Calculated properties

C₂GeInTi₄ (P6̄m2) by r2SCAN → CIE 1976 lightness 76, a* coordinate in CIELAB color space -2, b* 6, C* (CIELAB color) 7
SrCu4Sn2 (I4/mcm) by r2SCAN → unscreened Drude plasma frequency ħω_p 4.80 eV, smallest principal value of unscreened ħω_p 4.71 eV, lowest-energy plasmon 13.10 eV, solar absorptance of an opaque sample 44 %, VLT (10 nm film) 25 %, spectral width of the indefinite-permittivity range 0.00 eV
AuCa₂Pt (Amm2) by r2SCAN → platinum 5d occupation number per atom 9.5, mean energy of the filled platinum 5d states measured from the Fermi level -2.60 eV, gold 5d occupation number per atom 9.8, mean energy of the filled gold 5d states measured from the Fermi level -4.99 eV
Au₂Mg (Cmcm) by r2SCAN → average interband contribution to Im(ε) in the 800–2500 nm range 25
LiHgPaCl6 (P-31c) by HSE06 → calculated direct band gap 2.02 eV, bandgap calculated with spin–orbit coupling (SOC) 1.86 eV, calculated direct band gap with SOC 1.86 eV
Fe₆GaV₅ (Immm) by r2SCAN → average Bader volume of V 10.5 Å^3, average Bader volume of Fe 14.1 Å^3, average Bader volume of Ga 14.4 Å^3
N₄NbTi₄ (I4/m) by r2SCAN → bulk modulus K 264 GPa
Tm2H2BrCl3 (P3m1) by r²SCAN+rVV10 → m_e* (∥ ab) 0.68 m₀, effective electron mass in the c direction 7.1 m₀
IrNiY₂Zn (Imm2) by r2SCAN → yttrium 4d occupation number per atom 2.2, mean energy of the filled yttrium 4d states measured from the Fermi level -2.49 eV, nickel 3d occupation number per atom 8.9, mean energy of the filled nickel 3d states measured from the Fermi level -1.87 eV, iridium 5d occupation number per atom 8.2, mean energy of the filled iridium 5d states measured from the Fermi level -2.72 eV
Ba₂O₄V (P2₁/c) by r²SCAN+U → asymptotic Curie temperature 1.2 K
Cu2PdSiSe4 (I-42m) by r2SCAN → bulk modulus K 75 GPa
CaSe₂Te (P4/mmm) by r²SCAN+rVV10 → mean Bader charge on calcium atoms 1.52 e, mean Bader charge on tellurium atoms 0.25 e, mean Bader charge on selenium atoms -0.89 e
Cr₂O₈PaRb (C2/m) by r2SCAN → energy above the convex hull 113 meV per atom, cohesive energy of the solid 5.56 eV atom⁻¹, density 4.06 g/cm^3, formation energy with SOC -2.504 eV atom⁻¹
Cu2AuZn (Pmm2) by r2SCAN → mean Bader charge on copper atoms 0.07 e, mean Bader charge on gold atoms -0.55 e, mean Bader charge on zinc atoms 0.40 e
AgSbSe₃Sn (P2₁/m) by r²SCAN+rVV10 → calculated energy gap 0.67 eV
GaRh₂Y₂ (Immm) by r2SCAN → average Bader volume of Y 15.7 Å^3, average Bader volume of Rh 24.9 Å^3, average Bader volume of Ga 18.6 Å^3